Calculated properties

* h-BN-like Al0.67Sc0.33N with 4.17% Y substitution on the cation sublattice, layers constrained to be planar, stress-free, one quasi-random Al30Sc16Y2N48 cell: r2SCAN+rVV10 (remark: not checked against measurements) a-axis lattice constant 3.455 Å, cell parameter c 4.335 Å
* Ca-substituted perovskite BaTiO3 (1 Ca on Ba sites per 8 formula units), stress-free, space group Cm, pseudocubic axes a ≤ b ≤ c: LDA (remark: not checked against measurements; functionals give different space groups) a-axis lattice constant 3.916 Å, unit-cell dimension b 3.916 Å, unit-cell edge length c 3.967 Å, cell volume divided by the number of formula units 60.83 Å3, average cation–anion–cation bond angle between linked octahedra 173.9 deg, greatest deviation of any interaxial angle from 90° 0.1 deg
* rutile cell of 16 TiO2 formula units with 2 Ti replaced with Al and 1 O atom removed, lowest arrangement found, (101) film strained 50% of the way to the lattice of SnO2, space group P1, the ideal rutile cell's axes: r2SCAN+rVV10 (remark: not checked against measurements; the rutile cell can't hold a distortion that may lower it; for one orientation of the dopants) a-axis lattice constant 4.644 Å, unit-cell dimension b 4.658 Å, unit-cell edge length c 2.929 Å, cell volume divided by the number of formula units 31.65 Å3, greatest deviation of any interaxial angle from 90° 2.1 deg
* wurtzite-type Al0.67Sc0.33N with lanthanum substituted on 8.33% of the cation sites, (0001) film at -2% biaxial strain, one quasi-random Al28Sc16La4N48 cell: r2SCAN+rVV10 (remark: not checked against measurements) a-axis lattice constant 3.263 Å, cell parameter c 5.209 Å
* halite-type GaN with yttrium replacing 50% of the host cations, stress-free, one quasi-random Ga24Y24N48 cell: r2SCAN+rVV10 (remark: not checked against measurements) a-axis lattice constant 4.685 Å
* zinc blende ZnO with Cd on 25% of the cation sites, stress-free, one quasi-random Zn36Cd12O48 cell: r2SCAN (remark: not checked against measurements) a-axis lattice constant 4.675 Å
* wurtzite-type GaN with indium substituted on 33.3% of the cation sites, (0001) film at -2% biaxial strain, one quasi-random Ga32In16N48 cell: r2SCAN+rVV10 (remark: not checked against measurements) a-axis lattice constant 3.229 Å, cell parameter c 5.414 Å
* rutile TiO2 with 2 Y for Ti and 1 O vacancy in 16 formula units, lowest arrangement found, stress-free, space group P1, the ideal rutile cell's axes a ≤ b: PBEsol (remark: not checked against measurements; the rutile cell is partly reconstructed; the rutile cell can't hold a distortion that may lower it) a-axis lattice constant 4.643 Å, unit-cell dimension b 4.666 Å, unit-cell edge length c 3.035 Å, cell volume divided by the number of formula units 32.83 Å3, greatest deviation of any interaxial angle from 90° 3.1 deg
* Pca2₁ Hf0.5Zr0.5O2 with 6.25% Ti on the cation sites, (111) film at -1% biaxial strain, one quasi-random Hf15Zr15Ti2O64 cell: r2SCAN (remark: not checked against measurements) a-axis lattice constant 5.236 Å, cell length b 5.012 Å, cell parameter c 5.047 Å
* TiO2 in the anatase structure, (100) film at -3% biaxial strain, space group Imma, the ideal anatase cell's axes: r2SCAN+rVV10 (remark: not checked against measurements; its symmetry isn't settled) a-axis lattice constant 3.866 Å, unit-cell dimension b 3.662 Å, unit-cell edge length c 9.242 Å, cell volume divided by the number of formula units 32.70 Å3
* bulk hcp Co, stress-free: r2SCAN+rVV10 (remark: not checked against measurements) lattice constant a 2.466 Å, lattice constant c 4.002 Å
* wurtzite GaN with Gd on 8.33% of the cation sites, (0001) film at +2% biaxial strain, one quasi-random Ga44Gd4N48 cell: r2SCAN+rVV10 (remark: not checked against measurements) a-axis lattice constant 3.300 Å, cell parameter c 5.154 Å
* vacancy-compensated Hf-doped Al0.75Sc0.25N in the layered hexagonal phase, kept flat, with 6.25% Hf and 2.08% vacancies per cation site, stress-free, one quasi-random Al32Sc12Hf3N48 cell: r2SCAN+rVV10 (remark: not checked against measurements) a-axis lattice constant 3.424 Å, cell parameter c 4.299 Å
* Pca2₁ ZrO2 with 6.25% Ge on the cation sites, (111) film at -2% biaxial strain, one quasi-random Zr30Ge2O64 cell: PBEsol (remark: not checked against measurements) a-axis lattice constant 5.246 Å, cell length b 4.994 Å, cell parameter c 5.026 Å
* h-BN-like Al0.67Sc0.33N with 4.17% B substitution on the cation sublattice, layers constrained to be planar, stress-free, one quasi-random Al30Sc16B2N48 cell: r2SCAN+rVV10 (remark: not checked against measurements) a-axis lattice constant 3.400 Å, cell parameter c 4.342 Å
* molybdenum disilicide [I4/mmm], C11b structure, under a constant hydrostatic pressure of 8 GPa: PBEsol cell parameter a 3.153 Å, cell parameter along the c axis 7.748 Å; vs measured: MoSi2 (tetragonal, I4/mmm) at ambient pressure: a = 3.203, c = 7.877 Å
* polar orthorhombic (Pca21) HfO2 with In on 3.12% of the cation sites and Nb on 3.12% of the cation sites, stress-free, one quasi-random Hf30InNbO64 cell: PBEsol (remark: not checked against measurements) a-axis lattice constant 5.230 Å, cell length b 5.017 Å, cell parameter c 5.043 Å
* wz-ZnO with Sc and compensating vacancies on 4.17% and 2.08% of the cation lattice sites, respectively, stress-free, one quasi-random Zn45Sc2O48 cell: r2SCAN+rVV10 a-axis lattice constant 3.245 Å, cell parameter c 5.149 Å
* (Mg, Si) co-doped layered hexagonal GaN with 25% Mg and 25% Si on the cation sites, layers held flat, stress-free, one quasi-random Ga24Mg12Si12N48 cell: r2SCAN (remark: not checked against measurements) a-axis lattice constant 3.312 Å, cell parameter c 4.482 Å
* wurtzite-type Al0.75Sc0.25N with boron substituted on 12.5% of the cation sites, stress-free, one quasi-random Al30Sc12B6N48 cell: HSE06 (remark: not checked against measurements) a-axis lattice constant 3.200 Å, cell parameter c 4.853 Å
* rutile TiO2 with 2 Er for Ti and 1 O vacancy in 8 formula units, lowest arrangement found, stress-free, space group Imm2, the ideal rutile cell's axes a ≤ b: LDA (remark: not checked against measurements) a-axis lattice constant 4.682 Å, unit-cell dimension b 4.682 Å, unit-cell edge length c 3.093 Å, cell volume divided by the number of formula units 33.76 Å3, greatest deviation of any interaxial angle from 90° 5.3 deg
* rutile-structured TiO2 with 1 nitrogen substituted for oxygen and 1 interstitially incorporated hydrogen per 16 formula units, lowest arrangement found, stress-free, space group Cm, the ideal rutile cell's axes a ≤ b: PBEsol (remark: not checked against measurements; the rutile cell can't hold a distortion that may lower it) a-axis lattice constant 4.572 Å, unit-cell dimension b 4.635 Å, unit-cell edge length c 2.944 Å, cell volume divided by the number of formula units 31.20 Å3
* rutile-structured TiO2 with 1 zinc substituted for titanium and 2 interstitially incorporated hydrogen per 8 formula units, lowest arrangement found, stress-free, space group Cm, the ideal rutile cell's axes a ≤ b: PBEsol (remark: not checked against measurements) a-axis lattice constant 4.549 Å, unit-cell dimension b 4.735 Å, unit-cell edge length c 2.958 Å, cell volume divided by the number of formula units 31.84 Å3, greatest deviation of any interaxial angle from 90° 1.3 deg
* (B, La)-codoped w-AlN with B on 12.5% and La on 12.5% of cation sites, stress-free, one quasi-random Al36B6La6N48 cell: HSE06 (remark: not checked against measurements) a-axis lattice constant 3.208 Å, cell parameter c 5.034 Å